* tetragonal Ca₂Pd₂Bi (P4/mbm, tetragonal), (100) surface, 11.6 Å thick layer: r2SCAN mean distance to the nearest neighbour 2.871 Å, distance between the film's outermost nuclei 10.23 Å, shortest distance between two atoms 2.758 Å
* rhombohedral Fe₄Co₃ (R3̄m, rhombohedral), (0001) surface, 17.0 Å thick layer: r2SCAN mean distance to the nearest neighbour 2.402 Å, distance between the film's outermost nuclei 16.16 Å, shortest distance between two atoms 2.334 Å
* RuCuO4 (P21/c), (010) surface, 8.7 Å film: r2SCAN mean distance to the nearest neighbour 1.827 Å, distance between the film's outermost nuclei 9.123 Å, shortest distance between two atoms 1.724 Å
* tetragonal Ag₃Cu (P4/nmm, tetragonal), (100) surface, 4.3 Å thick layer: r2SCAN mean distance to the nearest neighbour 2.650 Å, distance between the film's outermost nuclei 3.015 Å, shortest distance between two atoms 2.399 Å